{"compound": "pyrite-type lead dioxide", "space_group": "Pa-3, #205", "system": "ε_[111] = +3%, uniaxial", "method": "SevenNet-0 (machine-learned potential)", "energy relative to the unstrained cell [meV/atom]": 5.027, "uniaxial stress, positive in tension [GPa]": 3.914}